DFT results

Compound & Space group & Case & Method & Remark & Result \\
\hline
CH$_3$N(CH$_3$)CH$_2$C(CH$_3$)O on the Ni/Si-terminated NiSi(010) surface (b < a < c setting) & - & - & detailed balance with unit sticking on r²SCAN+rVV10//rev-vdW-DF2 & the same calculation in rev-vdW-DF2 missed its lab check on binding energies & lg(k$_{des}$/s⁻¹) at T = 200 °C -14.5; lg(k$_{des}$/s⁻¹) at T = 300 °C -8.3; lg(k$_{des}$/s⁻¹) at T = 400 °C -4.0 \\
2H-aluminium nitride & - & Ca dopant on an Al site, direction-averaged, defect charge -1, carrier-phonon scattering not included & r²SCAN + T-matrix and Boltzmann transport & this method missed its lab check on dopants that give free carriers; the defect's scattering is probably a little low & κ$_{ph}$ (T = 300 K, n$_{def}$ = 1 × 10¹⁷ cm⁻³) 344 W/m·K; 300 K lattice thermal conductivity at a defect density of 1E18 cm-3 335 W/m·K; κ$_L$ at 300 K with 1 × 10¹⁹ defects/cm³ 284 W/m·K; lattice thermal conductivity at 300 K for a defect concentration of 1 × 10²⁰ cm⁻³ 162 W/m·K; phonon heat conductivity for 1 × 10²¹ defects per cubic centimeter at 300 K 58.8 W/m·K \\
wurtzite gallium mononitride & #186 & B dopant on a Ga site, 1 × 10²⁰ neutral defects per cubic centimeter & r²SCAN + T-matrix and Boltzmann transport & this method missed its lab check & avg. phonon-defect relaxation rate 1/τ$_{def}$ (f = 1 THz) 0.049 ns⁻¹; avg. phonon-defect relaxation rate 1/τ$_{def}$ (f = 1.5 THz) 0.24 ns⁻¹; avg. phonon-defect relaxation rate 1/τ$_{def}$ (f = 2 THz) 0.75 ns⁻¹; avg. phonon-defect relaxation rate 1/τ$_{def}$ (f = 3 THz) 3.6 ns⁻¹; avg. phonon-defect relaxation rate 1/τ$_{def}$ (f = 4 THz) 13 ns⁻¹; avg. phonon-defect relaxation rate 1/τ$_{def}$ (f = 6 THz) 54 ns⁻¹ \\
amorphous InGaZnO4 with 6.9 OH per nm² & - & surface In atom (bonded to 4 O, and to O of the adsorbate; 1.4 Å below the adsorbate-free surface's top heavy atom) beside reacted CO2 (turned into CHO3 (with OH from the slab, on In and Zn)), coverage 0.86 per nm² & r²SCAN ΔSCF on r²SCAN+rVV10 geometries & its lab check passed, but had no case like this; one small patch, and a learned potential made the glass; the surface is metastable, as it has a lower form; its calibration, in a metal, may not carry over; other products may be lower & binding energy E$_b$ of the indium 3d5/2 level with respect to the vacuum level of the surface without adsorbates (calibrated to one measured line) 449.82 eV \\
C & Fd-3m & Pt on C's site, in the growth that favours it most, with chemical potentials relative to the elements of 0 eV for Pt and 0.12 eV for C & r²SCAN with HSE06 band edges & not converged with the cell's size; not checked against measurements & formation energy at the VBM for charge state +1 10.50 eV; formation energy at the VBM for charge state 0 13.14 eV; formation energy at the VBM for charge state -1 16.91 eV; formation energy at the VBM for charge state -2 22.25 eV; ΔH$_f$ (E$_F$ = E$_{VBM}$ + E$_g$/2) 13.14 eV \\
hydrogen-passivated silicon (001) surface with 2×1 periodicity & - & reaction SiHCl(g) + H* → SiH2Cl* (insertion in a surface bond) at a surface Ge atom next to Ge, lateral cell area of 2.36 nm² & r²SCAN+rVV10 & not checked against measurements; a lower path may exist & activation energy with respect to the adsorbed reactant 0.15 eV; ΔE$_{TS}$ with reactants at infinite separation as reference -0.80 eV; reverse activation barrier E$_a$(rev) 1.88 eV \\
intermediate in the gas-phase oxidative addition of N$_2$H$_4$ to MoCl$_4$ to give Mo(NH$_2$)$_2$Cl$_4$ & - & triplet, both the breaking and the forming bonds present & ωB97M-V//ωB97X-D3(BJ) & not checked against measurements & enthalpy relative to the separated reactants at 298 K -112.1 kJ mol⁻¹ \\
reaction Mo(N(CH3)2)(NH3)* → Mo(HN(CH3)2)(NH2)* on Mo/N-terminated β-Mo2N(001) & - & - & r²SCAN+rVV10//rev-vdW-DF2 & the same calculation in rev-vdW-DF2 missed its lab check & intrinsic activation energy of the surface step, from the adsorbed reactant 1.51 eV \\
gaseous CrOCl & - & name: chlorooxochromium & ωB97M-V//ωB97X-D3(BJ) & not checked against measurements; spin-contaminated & vertical ionisation energy (VIE) 9.52 eV \\
inward migration of atomic nitrogen at the (111) surface of rhodium & - & 10.6 N/nm² adlayer (6/cell), weakest-bound atom, subsurface ≤ 2.15 Å deep → 2.15–4.3 Å deep, most stable site of each range, rest on the surface & BEEF-vdW + harmonic transition-state theory on rescaled rev-vdW-DF2 geometries and vibrations & not checked against measurements & decimal logarithm of the rate constant k in reciprocal seconds at 200 °C -0.8; decimal logarithm of the rate constant k in reciprocal seconds at 300 °C 1.6; decimal logarithm of the rate constant k in reciprocal seconds at 400 °C 3.3 \\
SiH2(NHtBu)2 adsorbed on bare W(110) & - & molecular adsorption, coverage 0.67 nm⁻² & vdW-DF2 & the same calculation in r2SCAN+rVV10 missed its lab check & electronic adsorption energy ΔE$_{ads}$, exothermic negative -2.04 eV \\
Si(nPr)(OMe)3 adsorbed on Ru(0001), with a quarter layer of O in hcp hollows (2×2) & - & molecular adsorption, coverage 0.57 nm⁻² & vdW-DF2 & not checked against measurements & electronic adsorption energy ΔE$_{ads}$, exothermic negative -1.02 eV \\
gaseous RuF3 & - & name: ruthenium trifluoride & B2GP-PLYP-D3(BJ)//ωB97X-D3(BJ) & not checked against measurements & vertical ionisation energy (VIE) 10.84 eV; adiabatic electron affinity 3.02 eV; VDE (anion) 3.92 eV \\
amorphous oxide of Ga and Zn in the atomic ratio 2:1 & - & Ga atom (neighbours O at 1.77, 1.83 and 1.83 Å; H at 1.73 Å; nearest metal Zn at 2.73 Å; 1.73 Å from the defect) at an O vacancy holding two H (charge +1; as two H on metals; the missing O was bonded to 2 Ga and 1 Zn; nearest metals Zn at 1.8 Å, Ga at 1.9 Å, Ga at 2.2 Å, Ga at 3.0 Å and Ga at 3.3 Å) & HSE06 on r²SCAN geometries & a learned potential made the glass; the structure isn't a minimum in HSE06; this form is never the stable one in HSE06 & s-projected atomic spin population (PAW sphere) -0.001 electrons; α minus β p-electron population in the atom's PAW sphere 0.028 electrons; d contribution to the atomic spin moment inside the PAW sphere 0.022 electrons \\
bare TiN (100) substrate & - & Cl atom (in ClH2Si; bonded to Si, and to Ti of the surface) of reacted SiH2Cl2 (split into ClH2Si (on Ti) and Cl (on Ti)), coverage 0.86 × 10¹⁴ cm⁻² & r²SCAN+rVV10 & other products may be lower & length of the Cl–Si bond 2.25 Å; Cl(adsorbate)-Ti(surface) bond distance 2.60 Å; vertical distance above the highest heavy atom of the adsorbate-free surface 2.5 Å \\
amorphous InGaZnO_x (In/Ga/Zn molar ratio 5/1/3) & - & O atom (neighbours Ga at 1.86 Å (which has 4 O), In at 2.10 Å (5 O), In at 2.27 Å (6 O); 2.73 Å from the defect) at an O vacancy (charge +2; the missing O was bonded to 1 In, 1 Ga and 2 Zn; nearest metals Zn at 2.0 Å, Zn at 2.3 Å, In at 2.6 Å, Ga at 2.9 Å and Ga at 3.2 Å), broadening width 1 eV, energies corrected to reproduce the experimental peak in ZnO & r²SCAN with a full core hole & not checked against measurements; a learned potential made the glass; includes a lasting rearrangement of the glass & maximum cross-section σ$_{max}$ of the 1st of 4 O K-edge absorption peaks 1.19 Mb; O K-edge XAS intensity at the top of peak 2 of 4 (as a cross section) 0.82 Mb; absolute height of the 3rd of 4 oxygen K-edge absorption peaks 0.67 Mb; peak absorption cross section σ$_{peak}$ at the oxygen K edge (4th peak out of 4) 0.39 Mb \\